Computed values

We ran HSE06 hybrid DFT on an Al vacancy (V(Al)) in AgZn2AlSe4 (I-42m) (remark: further charges may be stable) and found that its transition level above valence band (-2/-3) is 1.73 eV and its transition level below conduction band (-2/-3) is 0.48 eV.
We ran r²SCAN with HSE06 band edges on an interstitial Cu atom (Cu(i)) in w-BN and found that its transition level above valence band (+1/0) is 4.82 eV, its transition level below conduction band (+1/0) is 1.72 eV, its transition level above valence band (-2/-3) is 5.98 eV and its transition level below conduction band (-2/-3) is 0.55 eV.
We ran r²SCAN with HSE06 band edges on substitutional Sr on the Cs site (Sr(Cs)) in CsOH·2H2O (Pca2_1) (site 4a at 0.15 0.4 0.39) and found that its zero phonon line (hole capture at charge 0) is 5.92 eV, its relaxation energy (hole capture at charge 0) is 2.07 eV, its emission peak if radiative (hole capture at charge 0) is 3.85 eV and its emission width at 300 K (hole capture at charge 0) is 1.07 eV.
We ran r²SCAN with HSE06 band edges on substitutional Mg on the Y site (Mg(Y)) in M'-YTaO4 (P2/c) and found that its transition level above valence band (+3/+2) is 0.46 eV, its transition level below conduction band (+3/+2) is 5.22 eV, its transition level above valence band (0/-1) is 0.94 eV and its transition level below conduction band (0/-1) is 4.73 eV.
We ran r2SCAN meta-GGA on the O-F pair (O(i)–F(O)) in HfO2 (Pca2_1) (remark: the host may rearrange around F_O–O_i(-3)) and found that its binding energy (positive if they attract) (F_O(-1) + O_i(-2) → F_O–O_i(-3)) is 1.15 eV.
When Bi2O3 (Pbcn) is calculated with r²SCAN+rVV10, the exfoliation energy is 23.0 meV/Å², the exfoliation energy is 78 meV/atom and the exfoliation energy from a better stacking is 27.7 meV/Å².
When an isolated P solute atom in Ir2Si (Pnma) is calculated with r2SCAN meta-GGA (remark: it replaces Si; with a chemical potential of -1.7 eV for the replaced atom), the heat of solution from its element is -0.69 eV.
We ran r2SCAN meta-GGA on the (0 1 0) facet of La(SO4)Cl (P2_1/c) (terminated by O (out of SO2) over Cl, SO (out of SO2), O, O, La, La, O, O and SO2, from the bulk band edges) and found that its electron affinity is 3.95 eV.
When the vacancy-B pair (V(Be)–B(Be)) in α-BeO is calculated with HSE06 hybrid DFT (remark: another spin is within 0.1 eV), the net spin moment (charge +2) is 3 μB.
When substitutional Ba on the Cs site (Ba(Cs)) in CsPrS2 (R-3m) is calculated with r²SCAN+rVV10 with HSE06 band edges (remark: further charges may be stable; 4f levels left out), the transition level above valence band (+1/0) is 2.96 eV and the transition level below conduction band (+1/0) is 0.04 eV.
We ran r2SCAN meta-GGA on the (1 0 0) facet of SrGd2O4 (Pnma) (terminated by half a plane of Sr over O, O and Gd, from the bulk band edges) and found that its ionization potential is 4.07 eV.
When Sn on In's site in Cs2RbInP2 (Ibam) (in the growth that favours it most) is calculated with r²SCAN+rVV10 with HSE06 band edges (remark: further charges may be stable), the formation energy with Fermi level at valence band top (charge +1) is -0.70 eV and the formation energy with Fermi level at valence band top (charge -1) is 2.74 eV.
When the (0 0 1) facet of KBaPO4 (Pnma) (terminated by Ba over 2 O, from the bulk band edges) is calculated with HSE06 hybrid DFT, the ionization potential is 5.47 eV.
When a Te-on-Zn antisite defect (Te(Zn)) in ZnTe (P6_3mc) (site 2b at 1/3 2/3 0.75) is calculated with HSE06 hybrid DFT, the transition level above valence band (+2/+1) is 0.16 eV, the transition level below conduction band (+2/+1) is 2.17 eV, the transition level above valence band (+1/0) is 0.42 eV, the transition level below conduction band (+1/0) is 1.91 eV, the transition level above valence band (0/-2) is 1.51 eV and the transition level below conduction band (0/-2) is 0.82 eV.
When the (0 0 1) facet of anti-K2NiF4-type Ba4Sb2O (terminated by Ba over Sb, from the bulk band edges) is calculated with HSE06 hybrid DFT, the electron affinity is 2.56 eV.
We ran r²SCAN with HSE06 band edges on a Ge-on-Lu antisite defect (Ge(Lu)) in Lu6Ge4O17 (P2/c) (site 4g at 0.33 0.41 0.69) (remark: further charges may be stable) and found that its zero phonon line (hole capture at charge -1) is 3.28 eV, its relaxation energy (hole capture at charge -1) is 1.27 eV, its mean phonon energy (hole capture at charge -1) is 55 meV, its lower bound on the Huang Rhys factor (hole capture at charge -1) is 22.8, its classical barrier to nonradiative capture (hole capture at charge -1) is 0.80 eV and its emission peak if radiative (hole capture at charge -1) is 2.02 eV.
When a small electron polaron in chalcopyrite ZnSiP2 is calculated with r2SCAN meta-GGA (remark: no self-trapped carrier was found), the trapping energy is 0.00 eV.
When Cd on Zn's site in CdZnSe2 (I-42d) (in the growth that favours it most) is calculated with r²SCAN+rVV10 with HSE06 band edges, the formation energy with Fermi level at valence band top (charge 0) is 0.10 eV.
When the (1 1 0) facet of C20H12FeN8Pd (P-1) (terminated by N (out of C2HN) over H, H, C2H (out of C2HN) and C, from the bulk band edges) is calculated with r²SCAN+rVV10, the ionization potential is 5.24 eV.
When the (1 0 0) facet of LiH2PO3 (Pna2_1) (terminated by O over Li) is calculated with r2SCAN meta-GGA, the outer atoms move out from slab middle (O) is -0.04 Å.
When the (1 0 0) facet of NaGaBr4 (Pnma) (terminated by 2 Br over Na, from the bulk band edges) is calculated with r²SCAN+rVV10, the ionization potential is 7.20 eV.
When a neutral Ag vacancy in Sc4PdAg3 (P4/mmm) (site 2h at 0.5 0.5 0.25, Ag-rich) is calculated with r2SCAN meta-GGA, the formation energy is 1.39 eV.
We ran r²SCAN+rVV10 on the (100) surface of As2Se2S (C2/m) (ending in Se over As) and found that its outer atoms move out from slab middle (Se) is 0.05 Å.
When the (0 0 1) facet of Fe5Al2Si (I4/mmm) (terminated by 2 Al over 2 Fe) is calculated with r2SCAN meta-GGA, the work function is 3.83 eV.
When the (010) surface of brannerite-type CuV2O6 (C2/m) (ending in CuV2O6 over CuV2O6) is calculated with r2SCAN meta-GGA, the outer atoms move out from slab middle (V) is -0.17 Å and the outer atoms move out from slab middle (Cu) is -0.10 Å.
We ran r2SCAN meta-GGA on the (0 0 1) facet of LaIr2Si2 (I4/mmm) (terminated by La over Si and, on the other side, terminated by Si over 2 Ir) and found that its mean surface energy is 1.40 J/m² and its mean tensile surface stress averaged over directions is 1.0 N/m.
We ran r²SCAN with HSE06 band edges on a Bi vacancy (V(Bi)) in Bi7Ta3O18 (C2/m) (site 8j at 0.15 0.25 0.34, in the growth that favours it most) and found that its formation energy with Fermi level at valence band top (charge +1) is 3.01 eV and its formation energy with Fermi level at valence band top (charge -3) is 5.33 eV.
When the (1 -1 3) facet of Nb3S5 (P1) (terminated by 4 S (out of 5 S) over NbS5) is calculated with r2SCAN meta-GGA, the work function is 4.89 eV.
We ran HSE06 hybrid DFT on the (0 2 1) facet of RbMnCl3·2H2O (P-1) (terminated by Cl0.5H (out of ClH) over half a plane of RbMnClH2O2, 0.5 Cl (out of ClH) and ClH, from the bulk band edges) and found that its ionization potential is 6.83 eV.
When Ba vacancy in Ba2InO3F (P4/nmm) (site 2c at 0.25 0.25 0.38) is calculated with r²SCAN with HSE06 band edges (remark: further charges may be stable), the unpaired electrons (charge -1) is 1 and the unpaired electrons (charge -2) is 0.00.
When a vacancy of Zr next to interstitial H in HfZrO4 (Pc) (an ordered alloy) is calculated with HSE06 hybrid DFT (remark: v_Zr–H_i(-5) may not be converged; shallow levels aren't counted), the lowest stable charge is -5 e.
We ran r2SCAN meta-GGA on 4H-SiC and found that its energy above hull is 0.0 meV/atom, its cohesive energy is 6.44 eV/atom and its density is 3.22 g/cm³. In experiments on SiC (P63mc), the density is 3.2 g/cm³ (4-layer polytype, ceramic, sintered, mixed 4H/6H, powder with 1.69 wt% O). In experiments on SiC (phase not stated), the cohesive energy is 1227.7 kJ/mol.